| crystal | case | theory | remark | result |
|---|---|---|---|---|
| amorphous indium gallium zinc oxide with an atomic ratio of In:Ga:Zn = 3:2:1 | O atom (neighbours In at 2.13 Å (which has 5 O), Zn at 2.15 Å (4 O), In at 2.17 Å (5 O), In at 2.18 Å (5 O); 2.94 Å from the defect) at an O vacancy holding one H (charge -1; as H on metal; the missing O was bonded to 3 In and 1 Ga; nearest metals Ga at 2.0 Å, In at 2.3 Å, In at 2.3 Å, In at 2.8 Å and Zn at 3.5 Å) | HSE06 ΔSCF on r²SCAN geometries | not checked against measurements; a learned potential made the glass; it may ionize in a larger cell; metals trap two of the electrons, and in HSE06 such forms are almost never as stable as charge +1; includes a lasting rearrangement of the glass; without the cell's charged background, about 0.2 eV higher per unit of positive charge | XPS chemical shift ΔEb of the O 1s level relative to its mean in the defect-free film 0.21 eV |
| amorphous In-Ga-Zn oxide (In:Ga:Zn = 1:3:6) | nearest metal to an H on metal at an O vacancy holding two H (charge +2) | HSE06 on r²SCAN geometries | such values missed their lab check; a learned potential made the glass; some sites aren't minima in HSE06; some sites include a lasting rearrangement of the glass | mean absolute ⁷¹Ga NQCC (C_Q) across 4 sites where that atom is Ga 20.1 MHz; lowest gallium-71 quadrupolar coupling magnitude C_Q across 4 sites where the atom is gallium 11.4 MHz; maximum absolute ⁷¹Ga quadrupolar coupling constant C_Q among 4 sites where that atom is Ga 27.7 MHz; 1σ width of the distribution of ⁷¹Ga quadrupolar coupling magnitudes C_Q over 4 sites where that atom is gallium 6.7 MHz |
| the reaction Ti(CH3)* → Ti* + CH3* on Al-terminated γ-TiAl(110) | - | r²SCAN+rVV10//rev-vdW-DF2 | this method puts whole depositions too far uphill; the energy of spin polarization is rev-vdW-DF2's; the slab's lower magnetic state isn't used | surface reaction energy ΔE, each adsorbate in its own cell 0.86 eV |
| the second intermediate in the aqueous cleavage of the Si-N bond of Si(NH2)3-NHSiH3 (a cluster model of silicon nitride) by HF with H3O⁺ | 3 further explicit waters, etchant at 1 mol/L, its parts already together, associative path; at this point: adduct | ωB97M-V/SMD//B3LYP-D4 | - | Wiberg bond order (WBO) of the silicon–nitrogen bond to the leaving group 0.69; net atomic charge of the silicon centre from intrinsic atomic orbitals 1.76 e; IAO atomic charge on the departing N atom -1.19 e |